First-principles data

formula; case; theory; remark; result
otherwise H-passivated Si(001)-(2×1) surface; "band of the twist of SiH2 bonded to two Si (mixed with the rock of SiH3 bonded to Si; wag of SiH2 bonded to two Si; one mode per cell) at the reacting site after the step Si2H6(g) → Si2H5* + H* (at the two atoms of one dimer (bare Si and bare Si)), simulation cell of 2.4 nm²"; r2SCAN+rVV10; "not checked against measurements; this method's intensities are noisy on Si and Ge, and weak ones by twofold or more; the product may have lower forms"; absolute IR intensity A per cell (E-field perpendicular to the surface) 4.7 km/mol
amorphous SiO2 with 4.1 OH per nm²; "band of the rock of CH3 bonded to N (mixed with the rock of CH3 bonded to C; the higher in wavenumber of 2 such; 2 modes per cell) at the reacting site after the step O-H* + O-Hf(NEtMe)3* → (O)2Hf(NEtMe)2* + HNEtMe (earlier: Hf(NEtMe)4 binds at O-H and loses NEtMe as HNEtMe), 1.5 nm² cell"; rev-vdW-DF2; "not checked against measurements; one small patch, and a learned potential made the glass; the product may have lower forms"; absolute IR intensity A per cell (E-field perpendicular to the surface) 26 km/mol
(NH2 + H)/AlN(10-10) at full coverage (one NH2 atop each surface Al, one H atop each surface N); band of the scissor of NH2 bonded to Al (6 modes per cell), simulation cell of 0.9 nm²; rev-vdW-DF2; not checked against measurements; absolute IR intensity A per cell (E-field perpendicular to the surface) 97 km/mol
hydroxylated wurtzite ZnO(0001), with 5.6 bridging OH per nm²; band of the O-H stretch of OH bonded to three Zn (one mode per cell) at the reacting site after the step O-H* + SiMe3(NMe2) → O-SiMe3* + HNMe2, 1.1 nm² cell; rev-vdW-DF2; "not checked against measurements; the slab has an unscreened polarization field; the product may have lower forms"; absolute IR intensity A per cell (E-field perpendicular to the surface) 13 km/mol
β-Si3N4(0001) (NH2: 6.0 nm⁻², NH: 6.0 nm⁻²); "band of the N-H stretch of hydrogen-bonded NH2 bonded to two Si (the higher in wavenumber of 2 such; one mode per cell) at the reacting site before the step N-MoCl4* + NH3 → N-MoCl3(NH2)* + HCl (earlier: MoCl5 binds at N-H and loses Cl as HCl; one surface proton had also moved), simulation cell of 1.5 nm²"; PBEsol; not checked against measurements; absolute IR intensity A per cell (E-field perpendicular to the surface) 130 km/mol
Mo(110) (clean); "band of the in-plane vibration of H bonded to three Mo (the lower in wavenumber of 2 such; one mode per cell) at the reacting site before the step Br* + H* → HBr (earlier: HBr dissociates at a bond to H), simulation cell of 1.1 nm²"; PBEsol; not checked against measurements; absolute IR intensity A per cell (E-field perpendicular to the surface) 0.2 km/mol
hydroxylated m-HfO2(-111) (2.3 terminal OH and 2.3 μ-OH per nm²); band of the symmetric C-H stretch of CH3 bonded to C (one mode per cell) at the reacting site after the step OH* + EtSH → SEt* + H2O, simulation cell of 1.3 nm²; rev-vdW-DF2; "not checked against measurements; the product may have lower forms"; absolute IR intensity A per cell (E-field perpendicular to the surface) 1.3 km/mol
otherwise H-covered Ge(110); band of the bend of GeH bonded to three Ge (4 modes per cell) at the reacting site after the step SiH2Cl2(g) → SiHCl2* + H* (at two bonded surface atoms (bare Ge and bare Ge)), 1.4 nm² cell; r2SCAN+rVV10; "not checked against measurements; this method's intensities are noisy on Si and Ge, and weak ones by twofold or more; the product may have lower forms"; absolute IR intensity A per cell (E-field perpendicular to the surface) 2.8 km/mol
hydroxylated α-Al2O3(0001) (15.3 bridging OH/nm²); "band of the bend of OH bonded to two Al and Hf (the 3rd highest in wavenumber of 3 such; one mode per cell) at the reacting site after the step O-H* + O-HfCl3* → (O)2HfCl2* + HCl (earlier: HfCl4 binds at O-H and loses Cl as HCl), simulation cell of 1.4 nm²"; PBEsol; "not checked against measurements; the product may have lower forms; rough, from few k-points"; IIR per cell (in-plane, x + y) 4.0 km/mol
Ru(0001) (clean); "band of the in-plane vibration of H bonded to three Ru (the higher in wavenumber of 2 such; one mode per cell) at the reacting site after the step H2O → OH* + H* (H2O dissociates at a bond to H), simulation cell of 1.0 nm²"; PBEsol; "not checked against measurements; the product may have lower forms"; absolute IR intensity A per cell (E-field perpendicular to the surface) 0.0 km/mol
hydroxylated rutile SnO2(110), with 4.7 terminal OH and 4.7 bridging OH per nm²; "band of the bend of OH bonded to two Sn (the higher in wavenumber of 2 such; 6 modes per cell), 1.3 nm² cell"; r2SCAN+rVV10; not checked against measurements; absolute IR intensity A per cell (E-field perpendicular to the surface) 6.4 km/mol
H-terminated 4H-SiC(000-1) with bilayer steps; "band of the bend of SiH bonded to three C (4 modes per cell) at the reacting site before the step H* + H* → H2(g) (at two neighbouring atoms of a step's edge (Si-H and Si-H); with very narrow terraces), simulation cell of 2.6 nm²"; PBEsol; "not checked against measurements; less sure, as it couples to atoms that were held; rough, from few k-points"; IIR per cell (in-plane, x + y) 820 km/mol